Q: What does r²SCAN give for an ordered alloy with Ge on 1 of 8 Si sites in elemental silicon (Si) in Fd-3m (electrically neutral P-43m cell of Si7Ge, shear loading along [11-2] on (111), fully relaxed apart from the imposed shear)?
A: The length of the most stretched Si–Ge bond at 0% shear strain is 2.391 Å, the length of the most stretched Si–Ge bond at 1.4% shear strain is 2.391 Å, the length of the most stretched Si–Ge bond at 3.5% shear strain is 2.392 Å, the length of the most stretched Si–Ge bond at 7% shear strain is 2.396 Å, the length of the most stretched Si–Ge bond at 10.5% shear strain is 2.402 Å and the length of the most stretched Si–Ge bond at 14% shear strain is 2.409 Å.